DFT-PBE predicts that SnAl2 (space group Immm) has a distance from tin to the furthest atom in its first coordination sphere of 3.219 Å. DFT (LDA) predicts that SnSiGe₂ (space group Cm) (uniaxial strain ∥ [100]: +1%) has a distance from tin to the furthest atom in its first coordination sphere of 2.632 Å and an average Poisson strain of -0.198 %. PBE+D3(BJ) gives SnSSe (space group Cm) ((100) plane strained biaxially by +1.2%) a distance from tin to the furthest atom in its first coordination sphere of 2.737 Å and a lattice strain Δd/d0 of the (100) planes of -1.185 %. DFT-PBEsol predicts that SnSi₄Ge₅ (space group Cm) (uniaxial strain ∥ [010]: -1.5%) has a distance from tin to the furthest atom in its first coordination sphere of 2.621 Å.